DFT results

HSE06//r²SCAN+rVV10 run on half-OH, half-H terminated Ge(100)-(2×1) surface (one of each per dimer, every OH on the same side of the row) with F in place of 1.6 OH per nm², removal of one surface atom as GeF2(g), 1.28 nm^2 surface supercell (remark: not checked against measurements; an upper bound) finished: E_rem, lowest value among the sites found, any ligands sourced from the surface = 3.22 eV
HSE06 ΔSCF on HSE06+D3(BJ) geometries run on amorphous HfO2 on monolayer WSe2, O atom (bonded to 3 Hf at 1.99 to 2.18 Å; 3.2 Å from the defect's centre; 6.3 Å into the amorphous HfO2 from the other interface) at an O vacancy (charge +2; 6.4 Å into the amorphous HfO2 from the interface) in a stack (remark: atoms' shifts narrowly missed their lab check; one small model of the interface; includes a wider rearrangement of the stack; an unsure alignment; atoms move off their sites; the defect has rebonded away from its first site) finished: change in the same atom's O 1s binding energy on introducing the defect = 0.52 eV